Na2Mn2O3 (P43212) by r2SCAN+U and HSE06 => peak electromechanical coupling k² of the shear thickness mode 0.0 %, largest effective e_31 of a substrate-clamped film 0.01 C/m2, max. energy harvesting FoM 0 GPa